First-principles data

the abstraction reaction AlH(CH₃)₂ + F → AlH(CH₂)(CH₃) + HF in the gas phase was studied in transition-state theory with Eckart tunneling on CCSD(T)//ωB97X-D3(BJ) (remark: this method's rates of abstraction were about tenfold off measurements; in ωB97M-V at 300 °C it's limited by collisions, so only an upper bound; overstated, as the saddle lies below the reactants; the pair may be trapped as a complex), where its log10 of the rate constant in cm³ molecule⁻¹ s⁻¹ (100 °C, high-pressure limit) equals -9.2, its log10 of the rate constant in cm³ molecule⁻¹ s⁻¹ (200 °C, high-pressure limit) equals -9.2, its log10 of the rate constant in cm³ molecule⁻¹ s⁻¹ (300 °C, high-pressure limit) equals -9.1 and its log10 of the rate constant in cm³ molecule⁻¹ s⁻¹ (400 °C, high-pressure limit) equals -9.1.

the gas-phase conversion of GeH₃NH₂ to GeH₂(NH₂)₂ via protonolysis by NH₃ with release of H₂ was studied in transition-state theory with Eckart tunneling on CCSD(T)//ωB97X-D3(BJ) (remark: the same calculation in ωB97M-V missed its lab check on rates; its basis overbinds saddles with such heavy atoms, so the barrier is probably too low), where its log10 of the rate constant in cm³ molecule⁻¹ s⁻¹ (100 °C, high-pressure limit) equals -39.6, its log10 of the rate constant in cm³ molecule⁻¹ s⁻¹ (200 °C, high-pressure limit) equals -34.2, its log10 of the rate constant in cm³ molecule⁻¹ s⁻¹ (300 °C, high-pressure limit) equals -30.6 and its log10 of the rate constant in cm³ molecule⁻¹ s⁻¹ (400 °C, high-pressure limit) equals -28.0.

Within transition-state theory with Eckart tunneling on PW6B95-D3(BJ)//ωB97X-D3(BJ), the gas-phase ligand-exchange reaction Sn(C₂H₅)₂(CH₃)₂ + Zn(C₂H₅)₂ → Sn(C₂H₅)₃(CH₃) + Zn(C₂H₅)(CH₃) (remark: not checked against measurements) is found to have a log10 of the rate constant in cm³ molecule⁻¹ s⁻¹ (100 °C, high-pressure limit) of -34.7, a log10 of the rate constant in cm³ molecule⁻¹ s⁻¹ (200 °C, high-pressure limit) of -30.9, a log10 of the rate constant in cm³ molecule⁻¹ s⁻¹ (300 °C, high-pressure limit) of -28.4 and a log10 of the rate constant in cm³ molecule⁻¹ s⁻¹ (400 °C, high-pressure limit) of -26.6.

the gas-phase ligand exchange In(CH3)3 + Si(CH3)3(N(CH3)2) → In(N(CH3)2)(CH3)2 + Si(CH3)4 was studied in transition-state theory with Eckart tunneling on r2SCAN-D4//ωB97X-D3(BJ) (remark: not checked against measurements), where its log10 of the rate constant in cm³ molecule⁻¹ s⁻¹ (100 °C, high-pressure limit) equals -35.1, its log10 of the rate constant in cm³ molecule⁻¹ s⁻¹ (200 °C, high-pressure limit) equals -31.5, its log10 of the rate constant in cm³ molecule⁻¹ s⁻¹ (300 °C, high-pressure limit) equals -29.0 and its log10 of the rate constant in cm³ molecule⁻¹ s⁻¹ (400 °C, high-pressure limit) equals -27.3.

Within transition-state theory with Eckart tunneling on r2SCAN-D4//ωB97X-D3(BJ), the gas-phase conversion of RuF₅ to Ru(HCOO)F₄ via protonolysis by HCOOH with release of HF (remark: the same calculation in ωB97M-V missed its lab check on rates; overstated, as the saddle lies below the reactants) is found to have a log10 of the rate constant in cm³ molecule⁻¹ s⁻¹ (100 °C, high-pressure limit) of -9.4, a log10 of the rate constant in cm³ molecule⁻¹ s⁻¹ (200 °C, high-pressure limit) of -9.4, a log10 of the rate constant in cm³ molecule⁻¹ s⁻¹ (300 °C, high-pressure limit) of -9.5 and a log10 of the rate constant in cm³ molecule⁻¹ s⁻¹ (400 °C, high-pressure limit) of -9.9.

Within transition-state theory with Eckart tunneling on ωB97M-V//ωB97X-D3(BJ), the gas-phase ligand exchange Rh(MeCp)(chd) + Al(CH3)3 → Rh(CH3)(chd) + Al(MeCp)(CH3)2 (chd: 1,3-cyclohexadiene) (remark: not checked against measurements; in ωB97M-V at 300 °C it's limited by the products' separation, so only an upper bound) is found to have a log10 of the rate constant in cm³ molecule⁻¹ s⁻¹ (100 °C, high-pressure limit) of -34.3, a log10 of the rate constant in cm³ molecule⁻¹ s⁻¹ (200 °C, high-pressure limit) of -28.8, a log10 of the rate constant in cm³ molecule⁻¹ s⁻¹ (300 °C, high-pressure limit) of -25.1 and a log10 of the rate constant in cm³ molecule⁻¹ s⁻¹ (400 °C, high-pressure limit) of -22.6.

the gas-phase ligand-exchange reaction W(CH₃)₃F₃ + Al(CH₃)₃ → W(CH₃)₄F₂ + Al(CH₃)₂F was studied in transition-state theory with Eckart tunneling on ωB97M-V//ωB97X-D3(BJ) (remark: not checked against measurements; overstated, as the saddle lies below the reactants), where its log10 of the rate constant in cm³ molecule⁻¹ s⁻¹ (100 °C, high-pressure limit) equals -10.3, its log10 of the rate constant in cm³ molecule⁻¹ s⁻¹ (200 °C, high-pressure limit) equals -11.5, its log10 of the rate constant in cm³ molecule⁻¹ s⁻¹ (300 °C, high-pressure limit) equals -12.2 and its log10 of the rate constant in cm³ molecule⁻¹ s⁻¹ (400 °C, high-pressure limit) equals -12.8.

Within transition-state theory with Eckart tunneling on ωB97M-V//ωB97X-D3(BJ), the gas-phase conversion of Rh(CH₂CHCH₂)₃ to Rh(CH₂CHCH₂)₂(CH₃CH₂O) via protonolysis by CH₃CH₂OH with release of CH₃CHCH₂ (remark: this method missed its lab check on rates) is found to have a log10 of the rate constant in cm³ molecule⁻¹ s⁻¹ (100 °C, high-pressure limit) of -23.2, a log10 of the rate constant in cm³ molecule⁻¹ s⁻¹ (200 °C, high-pressure limit) of -21.6, a log10 of the rate constant in cm³ molecule⁻¹ s⁻¹ (300 °C, high-pressure limit) of -20.5 and a log10 of the rate constant in cm³ molecule⁻¹ s⁻¹ (400 °C, high-pressure limit) of -19.8.

the gas-phase protolysis SiCl2(OH)2 + H2O → SiCl(OH)3 + HCl was studied in transition-state theory with Eckart tunneling on ωB97M-V//ωB97X-D3(BJ) (remark: this method missed its lab check on rates; part of the path wasn't followed, so the barrier may be higher), where its log10 of the rate constant in cm³ molecule⁻¹ s⁻¹ (100 °C, high-pressure limit) equals -21.6, its log10 of the rate constant in cm³ molecule⁻¹ s⁻¹ (200 °C, high-pressure limit) equals -20.1, its log10 of the rate constant in cm³ molecule⁻¹ s⁻¹ (300 °C, high-pressure limit) equals -19.1 and its log10 of the rate constant in cm³ molecule⁻¹ s⁻¹ (400 °C, high-pressure limit) equals -18.4.

gas-phase CH₄ activation by Co(CH₂CHCH₂)(CO)₂ through oxidative addition to yield CoH(CH₂CHCH₂)(CH₃)(CO)₂ was studied in transition-state theory with Eckart tunneling on ωB97M-V//ωB97X-D3(BJ) (remark: this method missed its lab check on rates; may be far slower at low pressure), where its log10 of the rate constant in cm³ molecule⁻¹ s⁻¹ (100 °C, high-pressure limit) equals -30.9, its log10 of the rate constant in cm³ molecule⁻¹ s⁻¹ (200 °C, high-pressure limit) equals -27.1, its log10 of the rate constant in cm³ molecule⁻¹ s⁻¹ (300 °C, high-pressure limit) equals -24.6 and its log10 of the rate constant in cm³ molecule⁻¹ s⁻¹ (400 °C, high-pressure limit) equals -22.9.

the gas-phase protolysis Ti(N(CH3)2)3Cp + HCOOH → Ti(N(CH3)2)3(HCOO) + CpH was studied in transition-state theory with Eckart tunneling on PW6B95-D3(BJ)//ωB97X-D3(BJ) (remark: the same calculation in ωB97M-V missed its lab check on rates; part of the path wasn't followed, so the barrier may be higher), where its log10 of the rate constant in cm³ molecule⁻¹ s⁻¹ (100 °C, high-pressure limit) equals -25.7, its log10 of the rate constant in cm³ molecule⁻¹ s⁻¹ (200 °C, high-pressure limit) equals -23.6, its log10 of the rate constant in cm³ molecule⁻¹ s⁻¹ (300 °C, high-pressure limit) equals -22.1 and its log10 of the rate constant in cm³ molecule⁻¹ s⁻¹ (400 °C, high-pressure limit) equals -21.0.

Within transition-state theory with Eckart tunneling on PW6B95-D3(BJ)//ωB97X-D3(BJ), the gas-phase protolysis Ru(acac)2(CO)2 + N2H4 → Ru(NH2NH)(acac)(CO)2 + Hacac (Hacac: acetylacetone (enol), acac: acetylacetonate) (remark: the same calculation in ωB97M-V missed its lab check on rates) is found to have a log10 of the rate constant in cm³ molecule⁻¹ s⁻¹ (100 °C, high-pressure limit) of -27.4, a log10 of the rate constant in cm³ molecule⁻¹ s⁻¹ (200 °C, high-pressure limit) of -24.7, a log10 of the rate constant in cm³ molecule⁻¹ s⁻¹ (300 °C, high-pressure limit) of -22.9 and a log10 of the rate constant in cm³ molecule⁻¹ s⁻¹ (400 °C, high-pressure limit) of -21.6.